amorphous SiO2 with 4.1 OH/nm², band of the Si-O stretch of O bonded to Hf and Si (mixed with the Si-O stretch of OH bonded to Si; the lower in wavenumber of 2 such; 4 modes per cell) at the reacting site after the step O-H* + (O)2Hf(C5H5)(NMe2)* → (O)3Hf(C5H5)* + HNMe2 (earlier: HfCp(NMe2)3 binds at O-H and loses NMe2 as HNMe2, then the grafted group loses NMe2 as HNMe2 to another O-H), supercell cross-section 1.5 nm²
functional: DFT (PBEsol)
remark: not checked against measurements; one small patch, and a learned potential made the glass; the product may have lower forms; rough, from few k-points
absolute IR intensity A per cell (E ∥ surface, both directions summed): 1200 km/mol

Si(110) surface with all other sites capped by H, band of the bend of SiH bonded to Ge and two Si (2 modes per cell) beside the reacting site before the step SiHCl3(g) → SiHCl2* + Cl* (at two bonded surface atoms (bare Ge and bare Ge)), supercell cross-section 1.3 nm²
functional: DFT (PBEsol)
remark: not checked against measurements
infrared intensity per cell for polarization perpendicular to the surface: 0.5 km/mol